PET-OMAD-S (machine-learned potential) predicts that CuNaS in P4/nmm, #129 has an elastic stiffness coefficient c44 of 26.68 GPa, a VRH Poisson's ratio of 0.269, a longitudinal acoustic velocity (polycrystalline average) of 4.622 km/s, a polycrystalline shear wave velocity of 2.600 km/s and a Debye temperature from elastic constants of 339.7 K. MACE-MPA-0 (machine-learned potential) predicts that Mo3Ru4Ti in P-6m2, #187 has an elastic stiffness coefficient c44 of 32.48 GPa, a VRH Poisson's ratio of 0.401, a longitudinal acoustic velocity (polycrystalline average) of 5.287 km/s, a polycrystalline shear wave velocity of 2.148 km/s and a Debye temperature from elastic constants of 295.4 K. SevenNet-0 (machine-learned potential) predicts that Ag3Ca2La in P4/mmm, #123 has an elastic stiffness coefficient c44 of 15.22 GPa, a VRH Poisson's ratio of 0.343, a longitudinal acoustic velocity (polycrystalline average) of 3.216 km/s, a polycrystalline shear wave velocity of 1.571 km/s and a Debye temperature from elastic constants of 176.0 K. MACE-MPA-0 (machine-learned potential) predicts that AsScSr in P4/nmm, #129 has an elastic stiffness coefficient c44 of 12.19 GPa, a VRH Poisson's ratio of 0.210, a longitudinal acoustic velocity (polycrystalline average) of 3.459 km/s, a polycrystalline shear wave velocity of 2.095 km/s and a Debye temperature from elastic constants of 223.2 K. EAM (force field) gives ZrAu2Al in P63/mmc an elastic stiffness coefficient c44 of 15.85 GPa, a VRH Poisson's ratio of 0.431, a longitudinal acoustic velocity (polycrystalline average) of 3.297 km/s, a polycrystalline shear wave velocity of 1.144 km/s and a Debye temperature from elastic constants of 142.1 K. PBEsol gives As3B3BiGa in P3m1, #156 an elastic stiffness coefficient c44 of 60.02 GPa, a VRH Poisson's ratio of 0.211, a longitudinal acoustic velocity (polycrystalline average) of 5.431 km/s, a polycrystalline shear wave velocity of 3.286 km/s and a Debye temperature from elastic constants of 418.2 K. PET-OMat-S (machine-learned potential) gives AsGaMo in P4/nmm, #129 an elastic stiffness coefficient c44 of 75.62 GPa, a VRH Poisson's ratio of 0.266, a longitudinal acoustic velocity (polycrystalline average) of 5.490 km/s, a polycrystalline shear wave velocity of 3.102 km/s and a Debye temperature from elastic constants of 406.8 K. r2SCAN predicts that Fe2Pd in Fd-3m, #227 has an elastic stiffness coefficient c44 of 111.3 GPa, a largest local spin magnetic moment μ_spin of 2.928 μB, a VRH Poisson's ratio of 0.286, a longitudinal acoustic velocity (polycrystalline average) of 5.575 km/s, a polycrystalline shear wave velocity of 3.052 km/s and a Debye temperature from elastic constants of 429.9 K. PET-OMat-S (machine-learned potential) predicts that Al3Co in P6_3/mmc, #194 has an elastic stiffness coefficient c44 of 56.28 GPa, a VRH Poisson's ratio of 0.309, a longitudinal acoustic velocity (polycrystalline average) of 6.919 km/s, a polycrystalline shear wave velocity of 3.637 km/s and a Debye temperature from elastic constants of 500.7 K. MACE-MPA-0 (machine-learned potential) predicts that CsNO3 in R3m has an elastic stiffness coefficient c44 of 4.38 GPa, a VRH Poisson's ratio of 0.370, a longitudinal acoustic velocity (polycrystalline average) of 2.706 km/s, a polycrystalline shear wave velocity of 1.230 km/s and a Debye temperature from elastic constants of 145.9 K. MACE-MPA-0+D3(BJ) (machine-learned potential) predicts that AgLiNbO6Ta in R3, #146 has an elastic stiffness coefficient c44 of 53.44 GPa, a highest Γ-point phonon frequency of the simulation cell of 879.4 1/cm, a LiAgTa2O6–LiAgNb2O6 mixing energy (R3 endmembers as reference) of -0.089 meV/atom, a VRH Poisson's ratio of 0.300, a longitudinal acoustic velocity (polycrystalline average) of 5.529 km/s and a polycrystalline shear wave velocity of 2.953 km/s. PET-OMat-S (machine-learned potential) predicts that N4VW3 in P3m1, #156 has an elastic stiffness coefficient c44 of 32.42 GPa, a VRH Poisson's ratio of 0.406, a longitudinal acoustic velocity (polycrystalline average) of 5.496 km/s, a polycrystalline shear wave velocity of 2.185 km/s and a Debye temperature from elastic constants of 325.2 K. SevenNet-l3i5 (machine-learned potential) predicts that Cu2PS4 in I-42m has an elastic stiffness coefficient c44 of 22.33 GPa, a VRH Poisson's ratio of 0.355, a longitudinal acoustic velocity (polycrystalline average) of 4.106 km/s, a polycrystalline shear wave velocity of 1.945 km/s and a Debye temperature from elastic constants of 241.0 K. PBEsol predicts that Br6CdIrRb in P312, #149 has an elastic stiffness coefficient c44 of 5.51 GPa, a highest Γ-point phonon frequency of the simulation cell of 227.8 1/cm, a VRH Poisson's ratio of 0.323, a longitudinal acoustic velocity (polycrystalline average) of 2.229 km/s, a polycrystalline shear wave velocity of 1.141 km/s and a Debye temperature from elastic constants of 117.4 K. PET-MAD-S 1.6 (machine-learned potential) predicts that Cu4GaIn3O8 in P-3m1, #164 has an elastic stiffness coefficient c44 of 20.84 GPa, a VRH Poisson's ratio of 0.374, a longitudinal acoustic velocity (polycrystalline average) of 5.561 km/s, a polycrystalline shear wave velocity of 2.498 km/s and a Debye temperature from elastic constants of 357.1 K. Stillinger-Weber (force field) gives Cd4ZnSTe4 in R3m an elastic stiffness coefficient c44 of 19.83 GPa, a VRH Poisson's ratio of 0.297, a longitudinal acoustic velocity (polycrystalline average) of 3.702 km/s, a polycrystalline shear wave velocity of 1.988 km/s and a Debye temperature from elastic constants of 210.8 K. SevenNet-l3i5 (machine-learned potential) predicts that AgCs2I in P4/mmm, #123 has an elastic stiffness coefficient c44 of 3.87 GPa, a VRH Poisson's ratio of 0.316, a longitudinal acoustic velocity (polycrystalline average) of 2.015 km/s, a polycrystalline shear wave velocity of 1.045 km/s and a Debye temperature from elastic constants of 95.85 K. SevenNet-0 (machine-learned potential) gives Ag3InZr4 in P4/mmm, #123 an elastic stiffness coefficient c44 of 51.11 GPa, a VRH Poisson's ratio of 0.390, a longitudinal acoustic velocity (polycrystalline average) of 4.161 km/s, a polycrystalline shear wave velocity of 1.766 km/s and a Debye temperature from elastic constants of 216.5 K. SevenNet-l3i5 (machine-learned potential) gives HfRh3Ti2 in P4/mmm, #123 an elastic stiffness coefficient c44 of 40.13 GPa, a VRH Poisson's ratio of 0.454, a longitudinal acoustic velocity (polycrystalline average) of 4.394 km/s, a polycrystalline shear wave velocity of 1.277 km/s and a Debye temperature from elastic constants of 172.6 K. SevenNet-l3i5 (machine-learned potential) gives BCa2Cu in R3m, #160 an elastic stiffness coefficient c44 of 4.32 GPa and a VRH Poisson's ratio of 0.287. PET-MAD-S 1.6 (machine-learned potential) predicts that PdPtH6 in R-3 has an elastic stiffness coefficient c44 of 12.82 GPa, a VRH Poisson's ratio of 0.349, a longitudinal acoustic velocity (polycrystalline average) of 2.921 km/s, a polycrystalline shear wave velocity of 1.406 km/s and a Debye temperature from elastic constants of 231.7 K. PBEsol predicts that Hg5SSe2Te2 in R3m, #160 has an elastic stiffness coefficient c44 of 11.81 GPa, a VRH Poisson's ratio of 0.369, a longitudinal acoustic velocity (polycrystalline average) of 2.875 km/s, a polycrystalline shear wave velocity of 1.308 km/s and a Debye temperature from elastic constants of 140.8 K. PET-MAD-S 1.6 (machine-learned potential) predicts that CaF6Si in R-3, #148 has an elastic stiffness coefficient c44 of 35.54 GPa, a VRH Poisson's ratio of 0.011, a longitudinal acoustic velocity (polycrystalline average) of 3.756 km/s, a polycrystalline shear wave velocity of 2.641 km/s and a Debye temperature from elastic constants of 359.6 K. EAM (force field) predicts that Au4Ni3Pt in R-3m, #166 has an elastic stiffness coefficient c44 of 40.40 GPa, a highest Γ-point phonon frequency of the simulation cell of 198.9 1/cm, a PtAu–NiAu mixing energy (R-3m endmembers as reference) of -7.326 meV/atom, a VRH Poisson's ratio of 0.384, a longitudinal acoustic velocity (polycrystalline average) of 3.657 km/s and a polycrystalline shear wave velocity of 1.589 km/s. PET-MAD-S 1.6 (machine-learned potential) predicts that Ba2Hf2O7Sr in I4/mmm, #139 has an elastic stiffness coefficient c44 of 59.72 GPa, a VRH Poisson's ratio of 0.254, a longitudinal acoustic velocity (polycrystalline average) of 5.609 km/s, a polycrystalline shear wave velocity of 3.221 km/s and a Debye temperature from elastic constants of 427.2 K. EAM (force field) predicts that AgTi2Zr in P4/mmm, #123 has an elastic stiffness coefficient c44 of 62.21 GPa, a VRH Poisson's ratio of 0.369, a longitudinal acoustic velocity (polycrystalline average) of 4.651 km/s, a polycrystalline shear wave velocity of 2.121 km/s and a Debye temperature from elastic constants of 265.9 K. PET-MAD-S 1.6 (machine-learned potential) predicts that CdF6Si in R-3, #148 has an elastic stiffness coefficient c44 of 37.21 GPa, a VRH Poisson's ratio of 0.191, a longitudinal acoustic velocity (polycrystalline average) of 3.604 km/s, a polycrystalline shear wave velocity of 2.228 km/s and a Debye temperature from elastic constants of 317.0 K. rigid-ion Morse (force field) predicts that ZnZrO3 in R-3 has an elastic stiffness coefficient c44 of 34.65 GPa, a VRH Poisson's ratio of 0.354, a longitudinal acoustic velocity (polycrystalline average) of 6.051 km/s, a polycrystalline shear wave velocity of 2.878 km/s and a Debye temperature from elastic constants of 424.4 K. PBEsol gives Al3Ge2PdSr3 in P-62m, #189 an elastic stiffness coefficient c44 of 56.49 GPa, a VRH Poisson's ratio of 0.239, a longitudinal acoustic velocity (polycrystalline average) of 4.725 km/s, a polycrystalline shear wave velocity of 2.767 km/s and a Debye temperature from elastic constants of 324.3 K. PBEsol gives NbVWZr in F-43m, #216 an elastic stiffness coefficient c44 of 30.35 GPa, an orientationally averaged unscreened plasma frequency of 7.070 eV, a direction-averaged ρλ of 4.865 10⁻¹⁶ Ω m², a VRH Poisson's ratio of 0.397, a longitudinal acoustic velocity (polycrystalline average) of 4.779 km/s and a polycrystalline shear wave velocity of 1.978 km/s. LDA predicts that KSbZn in P4/nmm, #129 has an elastic stiffness coefficient c44 of 10.87 GPa, a VRH Poisson's ratio of 0.289, a longitudinal acoustic velocity (polycrystalline average) of 3.282 km/s, a polycrystalline shear wave velocity of 1.788 km/s and a Debye temperature from elastic constants of 199.4 K. optB88-vdW predicts that Ba2CuLiO4 in P4/mmm, #123 has an elastic stiffness coefficient c44 of 52.78 GPa, a highest Γ-point phonon frequency of the simulation cell of 501.3 1/cm, a VRH Poisson's ratio of 0.306, a longitudinal acoustic velocity (polycrystalline average) of 5.068 km/s, a polycrystalline shear wave velocity of 2.680 km/s and a Debye temperature from elastic constants of 356.9 K.